Simulation summary

Formula  Space group  Case  Theory  Remark  Quadrupole coupling eQVzz/h of ⁶⁹Ga [MHz]  Net spin on the atom (in its Voronoi cell) [electrons]
wurtzite GaN  P63mc  pair made of a P-on-N substitution and a P-on-N substitution, charge +1, spin 1/2, about Cs symmetry, nucleus: Ga with 3 N at 1.92 Å and 1 P at 2.29 Å, 2.29 Å from the atom with the most spin, mean of 2 alike  DD-PBE0 on HSE06 geometries  this charge is never the stable one  25.7  0.054